Simulation summary

Within PET-OMAD-S (machine-learned potential), CrB-type vanadium monoboride (-2.4% uniaxial strain along [010]) is found to have a strain energy per atom of 9.151 meV atom⁻¹ and a tension-positive uniaxial stress of -14.26 GPa.

Sc2CoAg (P4/mmm) (at 6 GPa) was studied in r2SCAN+SOC, where its net magnetic moment μ equals 0.15 μB per atom.

SrPbO2 (Pmmn) was studied in r2SCAN+rVV10 (remark: doubtful), where its CBM effective mass equals 0.93 m_e.

ordered PbSe0.8Te0.2 (R-3m) (-1% biaxial strain in the (0001) plane) was studied in SevenNet-0 (machine-learned potential), where its lowest q = 0 optical phonon frequency ν_opt (minus sign if imaginary) equals 26.53 cm-1.

Within rVV10, ordered HfS1.5Se0.5 (Pm) is found to have an average volume per atom of 23.5 Å³/atom.

AgLa2Y (P4mm) (on the lattice of MgLa2Y) was studied in DFT-PBEsol, where its N(E) within ~0.2 eV of EF equals 1.434 states/eV per atom, its average electron speed at the Fermi level equals 2.804 10⁵ m/s, its direction-averaged Drude plasma frequency equals 3.862 eV, its ħω_p,ab equals 4.086 eV, its ωp ∥ c equals 3.372 eV and its orientation-averaged ρλ product equals 11.37 10⁻¹⁶ Ω m².

Within PET-MAD-S 1.6 (machine-learned potential), AuLiCuPSe4 (I-4) (+0.5% uniaxial strain along [001]) is found to have a strain energy per atom of 0.055 meV atom⁻¹ and a tension-positive uniaxial stress of 0.162 GPa.

Within BEEF-vdW, TiCoSi (P4/nmm) (at 5 GPa) (remark: without LO-TO splitting) is found to have a maximum zone-center phonon frequency (no LO-TO splitting) of 433 cm-1.

Within DFT-HSE06, TiPt (Cmcm) is found to have a calculated bandgap energy of 0.00 eV.

TiPd5Sb (P4/mmm) was studied in LAK, where its average volume per atom equals 17.9 Å³/atom.

ordered Sn0.5Ge0.5 (R-3m) (at 1 GPa) was studied in DFT (LDA), where its N(E) within ~0.2 eV of EF equals 0.175 states/eV per atom and its average electron speed at the Fermi level equals 5.164 10⁵ m/s.

Mg8Ir2MnCu (P422) was studied in MS-B86bl (remark: not the ground state), where its average volume per atom equals 18.9 Å³/atom.

Within MACE-MPA-0 (machine-learned potential), Ag2HfSe3 (Imm2) is found to have an incompressibility of 37 GPa.

Within PET-MAD-S 1.6 (machine-learned potential), Ga2Te5 (digallium pentatelluride) (I4/m) (-2.4% biaxial strain in the (001) plane) is found to have an average volume per atom of 31.2 Å³/atom.

LaCeIr2Ga6 (Amm2) was studied in DFT-PBEsol, where its N(E) within ~0.2 eV of EF equals 0.957 states/eV per atom.

CuRh3 (P4/mmm) (on the lattice of IrRh3) was studied in MS2, where its N(E) within ~0.2 eV of EF equals 1.027 states/eV per atom and its average electron speed at the Fermi level equals 3.816 10⁵ m/s.

HfZrSi4C6 (Cm) was studied in PET-OMat-S (machine-learned potential), where its Voigt–Reuss–Hill shear modulus equals 72.19 GPa, its VRH Young's modulus equals 190.7 GPa, its largest normal-mode wavenumber at the simulation cell's Brillouin-zone center equals 777.6 cm-1, its mixing energy relative to HfSi2C3 and ZrSi2C3 in the Imm2 structure equals 0.474 meV atom⁻¹, its νH equals 0.321 and its longitudinal wave velocity of the polycrystalline aggregate equals 7.301 km/s.

Within DFT-HSE06, Sc2Zn3Ge (R-3m) is found to have a lowest q = 0 optical phonon frequency ν_opt (minus sign if imaginary) of 82.29 cm-1.

Hf3NbAl2 (P-3m1) was studied in DFT-HSE06, where its N(E) within ~0.2 eV of EF equals 0.616 states/eV per atom.

Within DFT-r2SCAN, CoNi3 (R-3m) (+0.8% biaxial strain in the (0001) plane) is found to have an average volume per atom of 10.7 Å³/atom.

Within DFT-PBEsol, Ti6PdAs2 (P-62m) is found to have an E_f of -0.71 eV per atom.

Within DFT (LDA), Ta2NbCN2 (Cm) is found to have a N(E) within ~0.2 eV of EF of 0.456 states/eV per atom.

Within PET-OMat-S (machine-learned potential), Mg2Hg5STe6 (R3m) is found to have a Voigt–Reuss–Hill shear modulus of 13.22 GPa, a VRH Young's modulus of 35.07 GPa, a C11 of 55.08 GPa, a C12 of 24.43 GPa, a C13 of 21.46 GPa and a C33 of 58.65 GPa.

Within MACE-MPA-0 (machine-learned potential), delafossite YCuO2 (R-3m) is found to have a largest normal-mode wavenumber at the simulation cell's Brillouin-zone center of 626.1 cm-1.

Within DFT-r2SCAN, Sn2HfGeN4 (Cm) (remark: without LO-TO splitting) is found to have a maximum zone-center phonon frequency (no LO-TO splitting) of 785 cm-1.

Cd6SeTe5 (P-4m2) was studied in Stillinger-Weber (force field), where its Voigt–Reuss–Hill shear modulus equals 21.23 GPa, its VRH Young's modulus equals 54.91 GPa, its C11 equals 74.51 GPa, its C12 equals 24.91 GPa, its C13 equals 33.21 GPa and its C33 equals 66.62 GPa.

Within r2SCAN+D3(BJ), NbIO4F2 (P1) is found to have an E_f of -1.91 eV per atom.

Within DFT-r2SCAN, Cu2In2SeSTe2 (C2) is found to have a lowest q = 0 optical phonon frequency ν_opt (minus sign if imaginary) of 55.89 cm-1.

Within DFT-r2SCAN, ordered Si1.5Ge1.5N4 (R-3m) is found to have an E_f of -0.61 eV per atom.

Within PET-OMat-S (machine-learned potential), Ta3MoN2 (P3m1) is found to have an average volume per atom of 13.3 Å³/atom.

MgHg2Zn2S5 (Imm2) was studied in DFT-HSE06, where its calculated minimum direct energy gap equals 1.702 eV.

In4BiSb3 (P-43m) was studied in MACE-MPA-0 (machine-learned potential), where its lowest q = 0 optical phonon frequency ν_opt (minus sign if imaginary) equals 37.37 cm-1.